First-principles data

compound & symmetry & case & functional & remark & result \\
\hline
InAlSb2 & P-4m2 & - & r2SCANh & - & total magnetic moment per atom 0.00 μB/atom \\
Ag1 F4 Li1 & Cmc21 & - & r2SCAN+rVV10 & - & theoretical Eg^dir 2.03 eV \\
LiSr5Ag5Mn(AsO4)6 & P1 & - & r2SCAN meta-GGA & the magnetic order is undecided & largest atom-resolved magnetic moment 4.19 μB; μ_0M_s 0.10 T; E(lowest non-FM order) − E(FM) 0.0 meV per magnetic atom \\
(110) N2 Sc2 Ta1 surface & P4/nmm & - & r2SCAN meta-GGA & - & surface energy 1.59 J/m² \\
(110) La1 Ni1 Si1 surface & I41md & non-spin-polarized & r2SCAN meta-GGA & - & surface energy 1.19 J/m² \\
Cd4Be3Si3O12Te & P-43n & - & the study of doping limits (r2SCAN, against HSE06's band edges) & - & E_CBM − E_pin for n-type doping 0.05 eV \\
B48 Li8 Na3 Ti19 W1 & P6/mmm & - & r2SCAN meta-GGA & - & total magnetic moment per atom 0.00 μB/atom \\
Ti4PbC3 & R-3m & - & r2SCAN meta-GGA & - & E_form -0.84 eV atom⁻¹ \\
ordered Mg0.5Cd0.5S & Pna21 & - & r2SCAN+rVV10 & - & ρ 3.52 g/cm³; energy relative to competing phases 25 meV/atom; crystal binding energy relative to isolated atoms 3.54 eV atom⁻¹ \\
ordered Ga0.8Al0.2N & Cmc21 & - & r2SCAN+rVV10 & - & modulus of rigidity (G) 117 GPa; Young's modulus 294 GPa \\
O2 S1 Y2 & Immm & - & r2SCAN meta-GGA & - & E_form -3.44 eV atom⁻¹ \\
(210) In4 K1 Te8 Tl3 surface & P422 & - & r2SCAN+rVV10 & - & surface energy 0.36 J/m² \\
(021) As1 H4 Si2 surface & Fddd & - & r2SCAN meta-GGA & - & surface energy 0.27 J/m² \\
Cd3 O14 Si4 Sr3 & Cm & - & r2SCAN meta-GGA & - & total magnetic moment per atom 0.00 μB/atom \\
Li4Ho3ScTe8 & R-3m & (01-12) surface & HSE06, as a correction to r2SCAN+rVV10 & 4f levels left out & IP (HSE06) 5.03 eV; E_vac − EC (HSE06) 3.67 eV \\
Ir4 Mn1 Re3 & Pmma & - & r2SCAN, from the Fermi surface & - & average unscreened plasma frequency 3.86 eV \\
Ba4 O6 Tc1 & P4/mmm & - & HSE06 hybrid DFT & - & theoretical Eg^dir 2.59 eV; theoretical SOC-corrected band gap 2.43 eV \\
(100) Bi1 S3 Y1 surface & Pnma & slab: large & the study of adsorption in HSE06 (starting from r2SCAN+rVV10's structures) & - & ΔE_H* (HSE06) 0.12 eV \\
L12-ordered NiPd3 & - & - & r2SCAN meta-GGA & - & largest atom-resolved magnetic moment 1.05 μB; μ_0M_s 0.42 T; magnitude of the spin polarization at the Fermi level 71 %; E(lowest non-FM order) − E(FM) 77 meV per magnetic atom \\
WAl3 & C2/m & (100) surface & r2SCAN meta-GGA & - & work function φ 4.40 eV \\
Ba2 Fe1 Mo2 Ni1 O12 Sr2 & Pmmm & - & r2SCAN meta-GGA & - & bulk modulus 156 GPa \\
LaCu3Ti4O12 & Im-3 & - & r2SCAN+U & - & E_form -2.67 eV atom⁻¹ \\
(2-1-12) Ag7 Au2 surface & P-31m & - & r2SCAN meta-GGA & - & work function φ 4.40 eV \\
VW & Pm-3m & (111) surface & DFT (PBEsol) & - & surface energy 3.62 J/m² \\